Simulation summary

a collision-limit estimate on ωB97M-V//PBE0-D3(BJ) run on gas-phase reaction Ge(SiMe3)Cl3 → GeCl3 + SiMe3 (remark: not checked against measurements) finished: log10 of an upper bound on the high-pressure rate constant in s⁻¹ (200 °C) = -17.2, log10 of an upper bound on the high-pressure rate constant in s⁻¹ (300 °C) = -10.7, log10 of an upper bound on the high-pressure rate constant in s⁻¹ (400 °C) = -6.2
optB88-vdW//rev-vdW-DF2 run on dmbd adsorbed on Ru(0001), dmbd: 2,3-dimethylbutadiene (remark: the same calculation in rev-vdW-DF2 missed its lab check) finished: adsorption energy (negative if bound) = -2.28 eV, formation energy (against CH4(g) and H2(g)) = 3.46 eV